Calculated properties

gas-phase dissociative electron attachment e⁻ + ZnEt(NH2) → ZnEt⁻ + NH2 | ωB97M-V//ωB97X-D3(BJ) (remark: not checked against measurements) | thermochemical threshold at 0 K: 2.81 eV
the gas-phase dissociation SMe → H2CS + H, parent molecule: methanethiyl radical | ωB97M-V//ωB97X-D3(BJ) (remark: not checked against measurements) | ΔE_diss(0 K): 2.23 eV
molecular O2 at an interstitial site in a-InGaZnO4 generated with a cooling rate of 270 K/ps, cavity-adjacent position occupied in the 0 charge state by spin-triplet O2, both O atoms uncoordinated by metal, εF at the CBM, chemical potential taken from O2 gas | HSE06 (relaxed in HSE06) (remark: a learned potential made the glass; not checked against measurements, and a related check on crystals missed; without dispersion; one site in one model) | defect formation energy, q = 0: 0.49 eV
OH-terminated amorphous SiO2 (4.1 OH nm⁻²), tricarbonyl(1,3-cyclohexadiene)ruthenium adsorbed on a full inhibitor layer of (dimethylamino)trimethylsilane (bound by SiMe3(NMe2) + H* → SiC3H9* + C2H7N; 2.8 per nm²), supercell area of 1.45 nm² | rev-vdW-DF2//r²SCAN+rVV10 (remark: not checked against measurements; one patch of a glass that a learned potential made; the slab has a lower form) | adsorption energy for molecular (undissociated) adsorption, negative if favourable: -0.44 eV
gas-phase dissociation SnMe2Et⁺ → SnMe2 + C2H5⁺ | ωB97M-V//ωB97X-D3(BJ) (remark: not checked against measurements) | reaction energy for dissociation at 0 K: 3.23 eV
V_O + Cl near the interface of a-SiO2 on a-InGaZnO4, distance from interface 1 into the amorphous SiO2: 1.6 Å | HSE (remark: one site in one model; includes a wider rearrangement of the stack; not checked against measurements) | defect passivation energy, Cl2 molecule reference, mid-gap Fermi level of amorphous InGaZnO4 (negative = energy released): -0.87 eV | ΔE_pass for HCl → passivated defect + 1/2 H2, EF at midgap of a-InGaZnO4 (negative = exothermic): 0.11 eV
fcc Rh(111) / melt-quenched Ti3SiN4 (≈ 10 Å) / fcc Rh(111) trilayer, mean of 3 small samples, listed from the bottom up, close-packed rows parallel, the two leads aligned | r²SCAN (remark: this method missed its lab check; a learned potential made the glass) | rigid work of separation at the weakest rigid cut: 3.70 J m-2 | relaxed work of separation at the weakest unrelaxed cut: 3.00 J m-2
otherwise H-covered Si(110), band of the Si-H stretch of SiH bonded to three Si (3 modes per cell) at the reacting site before the step SiHCl3(g) → SiCl3* + H* (at two bonded surface atoms (bare Si and bare Si)), 1.3 nm² cell | rev-vdW-DF2 (remark: not checked against measurements) | per-cell infrared absorption intensity for light polarized normal to the surface: 30 km/mol
zincite (ZnO), vacancy–Cu defect pair (VZn–CuZn), defect charge 0, electron spin 3/2, point symmetry ~C1 | HSE (remark: sensitive to the k-mesh) | summed spin population Σρ(Cu): 0.98 electrons | summed spin population Σρ(O): 1.98 electrons | summed spin population Σρ(Zn): 0.04 electrons
non-crystalline SiOCN with 11 atom % H (represented by Si40O40N18C10H14), reaction Si-C + HF → Si-F + H-C of one molecule with one Si-C bond, lowest located in a site search for this bond type | r²SCAN+rVV10 (remark: barely checked against measurements; the glass is a bond-switching model; probably about 0.2 eV too low, to judge by coupled cluster on molecules) | relative TS energy ΔETS (w.r.t. the gas-phase reactant and guest-free glass): 0.51 eV
bixbyite In2O3 in Ia-3, substitutional Y on the In site (YIn), charge +1, spin 1/2, on the In site with 6 O at a mean 2.19 Å, about C2 symmetry, nucleus: In with 6 O at 2.15 to 2.18 Å, 2.15 Å from the atom with the most spin | HSE (remark: the isotropic part lacks core polarization) | Fermi contact hyperfine parameter a of ¹¹⁵In: -253 MHz | b(¹¹⁵In) (A∥ = a + 2b): -7.61 MHz
Mo(PF2)2(PF3)2* dissociation into Mo(PF2)2(PF3)* and PF3* on Mo(110) | r²SCAN+rVV10//rev-vdW-DF2 (remark: the same calculation in rev-vdW-DF2 missed its lab check; only an estimate, as no saddle converged) | ETS − EIS, with the adsorbed reactant as initial state: 0.56 eV
amorphous In-Ga-Zn-O (In:Ga:Zn = 5:1:3), Ga atom (bonded to 4 O; 3.69 Å from the defect) at interstitial H (charge +1; as a hydroxyl; nearest metals In at 2.6 Å, Zn at 2.6 Å, In at 2.6 Å, In at 2.6 Å and In at 2.7 Å) | LAK on r²SCAN geometries (remark: such values missed their lab check; a learned potential made the glass) | C_Q(⁷¹Ga): -14.9 MHz
the reaction Al(Me-amd)(CH3)* → Al(CH3)* + Me-amd* on Al/Co-terminated CoAl(110), Me-amd: N,N'-dimethylacetamidinate | optB88-vdW//rev-vdW-DF2 (remark: this method puts whole depositions too far uphill) | ΔE_rxn (species adsorbed separately): -0.12 eV
amorphous In-Ga-Zn oxide (In:Ga:Zn = 1:3:6), Zn atom (with a share of the trapped electrons; neighbours O at 1.97, 2.04 and 2.07 Å; nearest metal Zn at 2.50 Å; 3.55 Å from the defect) at interstitial H (charge -1; as a hydroxyl; nearest metals Ga at 2.3 Å, Zn at 2.4 Å, Zn at 2.5 Å, Zn at 2.6 Å and Zn at 2.6 Å) | r²SCAN ΔSCF (remark: not checked against measurements; a learned potential made the glass; metals trap two of the electrons, and in HSE06 such forms are almost never as stable as charge +1; includes a lasting rearrangement of the glass; without the cell's charged background, about 0.2 eV higher per unit of positive charge) | Zn 2p XPS binding energy shift vs. the mean over Zn atoms in the defect-free film: -0.08 eV
β-Si3N4 in P63/m, interstitial O atom (O_i), charge +1, spin 1/2, about C1 symmetry, nucleus: N with 1 O at 1.30 Å and 2 Si at 1.80 Å, with the most spin | PBEsol on HSE06 geometries | ¹⁴N isotropic hyperfine coupling constant: 15.1 MHz | b(¹⁴N) in A∥ = a + 2b: 25.8 MHz | ¹⁴N nuclear quadrupole coupling constant: 4.57 MHz | ∫(ρ↑ − ρ↓) dV over the atom's Voronoi cell: 0.464 electrons